First-principles data

## monoclinic arsenic(III) selenide (As₂Se₃) (space group #12)
LDA results
remark: doubtful: it includes the strain energy of another functional's geometry
formation energy per atom: -0.11 eV atom⁻¹
measured: As2Se3 (phase not stated): formation enthalpy -102.6 kJ/mol, or -0.2127 eV/atom

## BiSbSeSTe (space group P2/m)
LDA results
formation energy per atom: -0.21 eV atom⁻¹